At the r2SCAN+D3(BJ) level, Sn4TiS4Se6 (P3m1, No. 156) shows a direction-averaged hole mass mh (harmonic mean) of 1.352 mₑ. According to rMS-RPBEl, HgZn3Te2S2 (Cm, No. 8) (remark: doubtful) has a direction-averaged hole mass mh (harmonic mean) of 0.467 mₑ. At the PBEsol level, Pb4ZnS5 (I-4m2) shows a direction-averaged hole mass mh (harmonic mean) of 0.635 mₑ. At the r²SCAN level, TlZrS2Cl (P2_1/m, No. 11) (remark: doubtful) shows a direction-averaged hole mass mh (harmonic mean) of 0.705 mₑ. According to OFR2, In2CS (I-42d, No. 122) has a direction-averaged hole mass mh (harmonic mean) of 0.171 mₑ. At the rVV10 level, BiHAt2 (P6_3/mmc, No. 194) shows a direction-averaged hole mass mh (harmonic mean) of 0.256 mₑ. According to BEEF-vdW, Mg3PCl3 (Pm, No. 6) (remark: doubtful) has a direction-averaged hole mass mh (harmonic mean) of 0.685 mₑ. At the TM level, YGaO2S (P4mm, No. 99) shows a direction-averaged hole mass mh (harmonic mean) of 0.723 mₑ. According to AM05, the strontium calcium aluminum oxide SrCaAl4O8 (Pm, No. 6) (remark: doubtful) has a direction-averaged hole mass mh (harmonic mean) of 1.038 mₑ. According to LDA, Sc3AlGeO8 (Cm) has a direction-averaged hole mass mh (harmonic mean) of 2.005 mₑ. At the PBEsol level, the silver copper aluminum telluride AgCuAl2Te4 (I-42m, No. 121) shows a direction-averaged hole mass mh (harmonic mean) of 0.204 mₑ, a Voigt–Reuss–Hill shear modulus of 20.55 GPa, an isotropic Young's modulus in the Voigt–Reuss–Hill (VRH) scheme of 54.74 GPa, an elastic stiffness coefficient c11 of 71.58 GPa and an elastic stiffness coefficient c12 of 46.66 GPa. According to AM05, NaHTe (P2_1/m, No. 11) (remark: doubtful) has a direction-averaged hole mass mh (harmonic mean) of 0.678 mₑ. According to r2SCAN+D3(BJ), the beryllium zinc cadmium selenide Be2ZnCdSe4 (Pc, No. 7) has a direction-averaged hole mass mh (harmonic mean) of 0.435 mₑ. At the r²SCAN level, the magnesium cadmium selenide MgCd4Se5 (I-4m2, No. 119) shows a direction-averaged hole mass mh (harmonic mean) of 0.328 mₑ. At the r²SCAN level, Sr2CaBN3 (P4/mmm) shows a direction-averaged hole mass mh (harmonic mean) of 0.672 mₑ. At the PBEsol level, the rubidium iridium sulfide RbIrS2 (R3m, No. 160) shows a direction-averaged hole mass mh (harmonic mean) of 0.917 mₑ, a Voigt–Reuss–Hill shear modulus of 41.03 GPa, an isotropic Young's modulus in the Voigt–Reuss–Hill (VRH) scheme of 104.5 GPa, an elastic stiffness coefficient c11 of 164.7 GPa and an elastic stiffness coefficient c12 of 59.61 GPa. According to r²SCAN, Na2ZnGeS3Te (Cm, No. 8) has a direction-averaged hole mass mh (harmonic mean) of 0.875 mₑ. At the r2SCAN+rVV10 level, the mercury zinc telluride HgZn4Te5 (P3m1, No. 156) shows a direction-averaged hole mass mh (harmonic mean) of 0.274 mₑ. According to mTASK, BaCu2SiS4 (I-42m, No. 121) (remark: doubtful) has a direction-averaged hole mass mh (harmonic mean) of 0.916 mₑ. According to LAK, LiAgGa2S4 (I-42m) (remark: doubtful) has a direction-averaged hole mass mh (harmonic mean) of 1.121 mₑ. At the r2SCAN+rVV10 level, the scandium aluminum nitride ScAl4N5 (I-4m2, No. 119) (remark: doubtful) shows a direction-averaged hole mass mh (harmonic mean) of 1.304 mₑ. At the r2SCAN+D3(BJ) level, NbS2IBr (P-1, No. 2) (remark: doubtful) shows a direction-averaged hole mass mh (harmonic mean) of 1.822 mₑ. According to HLE17, TiSi4C5 (I-4) (remark: doubtful) has a direction-averaged hole mass mh (harmonic mean) of 1.339 mₑ. According to HSE06, the sodium thorium arsenide Na2ThAs2 (P-3m1, No. 164) (remark: doubtful) has a direction-averaged hole mass mh (harmonic mean) of 0.402 mₑ. At the r²SCAN level, the potassium rhodium sulfide KRhS2 (R-3m, No. 166) (remark: doubtful: the gap is so narrow that the bands may be inverted) shows a direction-averaged hole mass mh (harmonic mean) of 1.454 mₑ. According to MS0, the magnesium cadmium zinc selenide Mg2CdZnSe4 (R3m, No. 160) has a direction-averaged hole mass mh (harmonic mean) of 0.455 mₑ. At the r²SCAN level, Cd5HgS2Te4 (P3m1, No. 156) shows a direction-averaged hole mass mh (harmonic mean) of 0.175 mₑ. According to PBEsol, ZnAlBTe4 (I-4, No. 82) (remark: doubtful) has a direction-averaged hole mass mh (harmonic mean) of 0.659 mₑ. According to LAK, Ag2Ga2SeTe3 (C2, No. 5) has a direction-averaged hole mass mh (harmonic mean) of 0.229 mₑ. At the MS-B86bl level, the cesium potassium mercury telluride CsKHgTe (F-43m, No. 216) (remark: doubtful) shows a direction-averaged hole mass mh (harmonic mean) of 1.092 mₑ. According to r2SCAN+D3(BJ)-ATM, Rb2MgICl3 (Immm, No. 71) has a direction-averaged hole mass mh (harmonic mean) of 1.272 mₑ and a highest phonon frequency at q = 0 for the cell used in the calculation of 260.1 cm^-1. At the PBEsol level, KCdIrH6 (F-43m) (remark: doubtful) shows a direction-averaged hole mass mh (harmonic mean) of 4.144 mₑ.